Formula	Symmetry	Case	Theory	Remark	Result	measured
WP2	Cmc21	(010) surface	r2SCAN+rVV10	-	work function 5.01 eV	-
vacancy on a threefold site of HfO2 at a relative chemical potential Δμ(O) of −2.1 eV	-	-	our DFT code (r2SCAN, Freysoldt)	-	depth of the first electron 1.84 eV; relaxation energy of the first electron 1.11 eV; correlation energy U 0.561 eV; binding energy 0.000 eV	-
Li11Rh7Pt4Ga22	C2/m	-	r²SCAN	-	density 8.52 g/cm³; energy above competing phases 18 meV/atom; cohesive energy 3.80 eV/atom; states at Fermi level 0.35 per eV per atom	-
silicon (111) surface strained by +0.7% with arsenic, hydrogen and phosphorus each occupying a third of the sites	-	-	VASP (PBE)	-	grafting energy -0.165 eV per site; ionisation potential 5.03 eV; electron affinity 4.50 eV	-
Sr3YScO6	R-3c	-	r²SCAN	-	density 5.00 g/cm³; cohesive energy 6.15 eV/atom	-
C in Al34Ga12In2N48 at +2% strain	-	-	HSE (32% exact exchange)	-	energy over the unstrained binaries 38 meV per cation	-
SiMe(NMe2)3, 140 °C	-	-	B3LYP-D3(BJ)	-	saddle energy on oxide 0.36 eV; reaction energy on oxide -0.87 eV	-
Pd2Pt7Te8	R3m	-	r2SCAN+rVV10	-	net magnetic moment 0.00 μB per atom	-
ScCF	C2/m	-	r2SCAN+rVV10	-	volume 13.3 Å³ per atom	-
antiperovskite lithium oxide bromide	-	-	r2SCAN's bands and phonons, by Fröhlich's formula	-	Fröhlich coupling α of the more strongly coupled carrier, with r2SCAN's phonons 3.8	-
Pb5Sn4Te10	P4/m	-	r²SCAN	-	net magnetic moment 0.00 μB per atom	-
Lu3Zr7Pt6	Amm2	-	r²SCAN	-	formation energy -0.97 eV per atom	-
SiO2 (CFI framework, T = 380 K, p = 1 bar)	-	single-gas SF6 adsorption	VASP (PBE-D3)	-	heat of adsorption 37.5 kJ/mol; barrier through the crystal 0.969 RT	-
Al2O3: the α-Al2O3(0001) surface with 1 F, 1 O and 1 H added, structure 5e53ae	-	-	our DFT code (PBEsol)	-	energy from the start -0.74 eV	-
Cr2TeSe	P4/mmm	-	r²SCAN	-	formation energy -0.47 eV per atom	-
LuFeB4	Pbam	-	r²SCAN	-	density 8.28 g/cm³; cohesive energy 6.22 eV/atom; states at Fermi level 0.187 per eV per atom	-
RhAuZn2	P4/mmm	(111) surface	the study of adsorption in HSE06 (starting from r2SCAN's structures)	-	adsorption energy of C by HSE06 4.21 eV; adsorption energy of CH3 by HSE06 0.82 eV; adsorption energy of C less that of CH3 by HSE06 3.40 eV	-
GaSb grown in a hydrogen ambient (10^−1 bar, 700 °C, anion share 0.95) with Zn at a doping level of 10^20.02 cm⁻³ and given a post-growth anneal at 400 °C	-	-	VASP (PBEsol with hybrid band edges)	in holes, at the solubility limit	log10 of the doping limit per cm³ 20.47	-
BaSrPt2 (001)	Pmmn	-	r2SCAN+rVV10	-	surface energy 0.48 J/m²	-
Sr4ZrTe2O12	P-1	-	r²SCAN	-	density 5.64 g/cm³; energy above competing phases 12 meV/atom; cohesive energy 5.26 eV/atom	-
Ti2Rh (110)	I4/mmm	-	r2SCAN+rVV10	-	surface energy 2.56 J/m²	-
Si_(1−x)Ge_x (x = 35%) doped with 10^19.4 cm⁻³ Ga and grown at 400 °C	-	-	HSE (25% exact exchange in Si, 33% in Ge) defect energies in mass action	-	log10 of the holes per cm³ 19.40; supersaturation 0.215 eV	-
PdAsSe	Pca21	(001) surface	RPBE	-	adsorption energy of C by RPBE 3.94 eV	-
α-zirconium nitride iodide (001)	-	-	r2SCAN+rVV10	-	semilocal ionisation energy 6.11 eV; semilocal electron affinity 4.45 eV	-
Li4Re4O8BrF15	Pm	-	r2SCAN+rVV10	-	density 4.94 g/cm³; energy above competing phases 32 meV/atom; cohesive energy 4.67 eV/atom	-
GeSi9C10 (100)	Cm	-	G0W0@r2SCAN, with the vacuum from r2SCAN	-	ionisation energy by G0W0 at the most stable face 6.49 eV; electron affinity by G0W0 3.05 eV	-
ScPtZn	Pnma	-	r²SCAN	-	volume 17.2 Å³ per atom	-
Nb6Mo3O18(SeO3)4(SeO4)2 (001)	C2	-	DD-RSH-CAM, with the vacuum from r2SCAN+rVV10	-	ionisation energy by DD-RSH-CAM 11.07 eV; electron affinity by DD-RSH-CAM 5.57 eV	-
Cu3Au-type ZrPt3 (111)	-	-	PET-MAD, on a structure that it relaxed and DFT didn't	-	adsorption energy of O by a learned potential, which relaxed the structure -0.05 eV; adsorption energy of CO by a learned potential, which relaxed the structure -1.51 eV; adsorption energy of O less that of CO by a learned potential, which relaxed the structure 1.46 eV	-
diarsenic pentoxide	C2/c	-	r²SCAN	-	computed band gap 2.82 eV	-
NaAlF4	Cmcm	-	r²SCAN	-	density 2.98 g/cm³; energy above competing phases 10 meV/atom; cohesive energy 4.97 eV/atom	-
alpha-Sn	Fd-3m	-	GGA-PBE	-	formation energy 0.00 eV per atom	formation enthalpy = -0.5 kcal/mol (gray, 298 K)